Ir(111)-(2×2)-O (θ = 1/4, fcc sites), surface O atom (bonded to Ir, and to C of the adsorbate; 0.8 Å above the adsorbate-free surface's top heavy atom) beside reacted dicobalt hexacarbonyl tert-butylacetylene (split into C10H10Co2O4 (on Ir), CO (on Ir and O) and CO2 (with O from the slab, with no bond to the surface)), adsorbed at an areal density of 0.98/nm² / r2SCAN+rVV10 (remark: other products may be lower) / bond length O-Ir: 2.07 Å / bond length O-C (to the adsorbate): 1.30 Å